DFT results

compound	space group	case	functional	remark	electron work function [eV]
BaPd<sub>2</sub>Au	R-3m	(11-20) surface, 4.6 Å slab	r²SCAN+SOC	-	3.81
MgAg<sub>5</sub>Ga<sub>6</sub>	C2/m	(010) surface, 13.2 Å slab	MVS	-	4.40
PrTeCl	P4/nmm	(100) surface, 4.4 Å film	DFT-PBEsol	-	5.07
V<sub>4</sub>Cr<sub>5</sub>	I4/mmm	(110) surface, 6.1 Å slab	HISS	-	4.95
Y<sub>2</sub>ScAg	P4/mmm	(110) surface, 9.9 Å slab	r²SCAN+rVV10	-	3.04
Sc<sub>2</sub>Pd<sub>2</sub>Sn	R-3m	(0001) surface, 9.8 Å slab	rMS-RPBEl	-	2.77
ordered LaP<sub>0.2</sub>Sb<sub>0.8</sub>	I4/mmm	(001) surface, 15.9 Å slab	DFT (r2SCAN)	-	3.78
V<sub>3</sub>PtN	C2/m	(100) surface, 17.6 Å slab	r²SCAN+SOC	-	4.91
Ti<sub>4</sub>AgZn	-	(110) slab, about 8 Å thick, with copper in place of the outermost silver	hybrid DFT (HSE06)	doubtful: the cells may be in different spin or electronic states, so their differences needn't come from the stated change	3.66
MgTiZn<sub>2</sub>	Fm-3m	(110) surface, 4.5 Å slab	mBEEF	-	3.93
CrWN2	R3m	(11-20) surface, 8.5 Å film	r²SCAN+rVV10	not the ground state	4.67
LaCoAl	Pbcm	(100) surface, 16.7 Å slab	vdW-DF3-opt1	-	2.53